Q: What does r2SCAN linear response, Monte Carlo give for MnCo3Ge2 (P-3m1) (transition: Curie)?
A: The Curie point from linear-response theory is 796 K.

Q: What does r2SCAN linear response, Monte Carlo give for Fe4Zn5 intermetallic (I4/mmm, #139) (transition: Curie)?
A: The Curie point from linear-response theory is 1013 K.